r2SCAN meta-GGA run on Y4IrGa3 in Pmm2, orthorhombic finished: width of hyperbolic range = 0.00 eV, mean interband ε2 from 800 to 2500 nm = 34
r2SCAN meta-GGA run on Dy3Ga2 in I4/mcm finished: electrons per atom (filled shells, Dy 5d) = 2.0, band centre from the Fermi level (filled shells, Dy 5d) = -1.58 eV, electrons per atom (filled shells, Ga 4s) = 1.2, band centre from the Fermi level (filled shells, Ga 4s) = -6.07 eV, electrons per atom (filled shells, Ga 4p) = 2.5, band centre from the Fermi level (filled shells, Ga 4p) = -1.47 eV
r2SCAN meta-GGA run on Ca3Ga5 in Cmcm, orthorhombic finished: mean Bader basin volume (Ca) = 14.9 Å³, mean Bader basin volume (Ga) = 26.5 Å³
r2SCAN meta-GGA run on Ce2MgN2Se2 in C2/m finished: electron density of states mass = 18 m_e, effective density of conduction states at 300 K = 2e+21 per cm³, distance to the next conduction band = 0.00 eV, hole mass = 0.69 m_e, hole density of states mass = 0.87 m_e, effective density of valence states at 300 K = 2e+19 per cm³
r2SCAN meta-GGA run on Mn2Pt9Ag in P4/mmm finished: sizes of spin moments (with spin-orbit coupling, Mn) = 4.05 μB
r2SCAN meta-GGA run on Ca3Rh4Sn4 in I-43m, cubic finished: nearest neighbours (Rh–Sn) = 2.51 Å, nearest neighbours (Ca–Sn) = 3.28 Å
r2SCAN meta-GGA run on CuAl2S4 in Fd-3m finished: electrons per atom (filled shells, Cu 3d) = 9.6, band centre from the Fermi level (filled shells, Cu 3d) = -2.09 eV, electrons per atom (filled shells, Al 3p) = 1.7, electrons per atom (filled shells, S 3p) = 4.7, band centre from the Fermi level (filled shells, S 3p) = -2.93 eV
r2SCAN meta-GGA run on Sc5Ag4Ga in P4/mmm finished: mean Bader basin volume (Sc) = 12.1 Å³, mean Bader basin volume (Ag) = 27.5 Å³, mean Bader basin volume (Ga) = 26.2 Å³
r2SCAN+rVV10 run on C13H9CdNO4 in C2/c, monoclinic finished: field gradient Vzz (N) = -6.84 ×10²¹ V/m², field gradient's asymmetry (N) = 0.17, quadrupole coupling size (N) = 3.38 MHz, highest NQR line (N) = 2.68 MHz, field gradient Vzz (Cd) = 9.62 ×10²¹ V/m², field gradient's asymmetry (Cd) = 0.74
r2SCAN meta-GGA run on Ni2IrPt3 in Cmmm, orthorhombic finished: states at the Fermi level = 1.12 per eV per atom
r2SCAN+U+rVV10 run on Cs2RbTiCl6 in C2/m finished: electron mass (at 4° from [10−1]) = 3.6 m_e, electron mass (at 22° from [101]) = 5.4 m_e, electron mass (along b) = 19 m_e
r2SCAN meta-GGA run on Ti5In2Bi in I4/mmm, tetragonal finished: nearest neighbours (In–In) = 2.97 Å, nearest neighbours (Ti–Bi) = 2.97 Å, nearest neighbours (Ti–Ti) = 2.97 Å
r2SCAN meta-GGA run on Ca5Au2Cd in I4/mcm finished: states at Fermi level with spin-orbit coupling = 0.69 per eV per atom
r2SCAN meta-GGA run on Zr2Ni2Au in P4/mbm, tetragonal finished: calculated band gap with spin-orbit coupling = 0.00 eV
r2SCAN meta-GGA run on LaScMn2Si2C in Cm, monoclinic finished: resistivity times mean free path along worst axis = 75.5 ×10⁻¹⁶ Ω m², spin polarisation of current = 9 %
r2SCAN meta-GGA run on MgPt4Zn2Ge in P4/mmm, tetragonal finished: electrons per atom (filled shells, Ge 4p) = 3.1, band centre from the Fermi level (filled shells, Ge 4p) = -5.42 eV